Calculated properties

amorphous InGaZnO4, Zn atom (bonded to 5 O; to 4 O without the defect; 2.54 Å from the defect) at interstitial H (charge +1; as a hydroxyl; nearest metals Zn at 2.3 Å, Zn at 2.3 Å, Zn at 2.5 Å, In at 2.6 Å and Ga at 2.9 Å) by DFT-r2SCAN (remark: such values missed their lab check; a learned potential made the glass) -> ⁶⁷Zn quadrupolar coupling constant C_Q 23.5 MHz, EFG asymmetry parameter η 0.35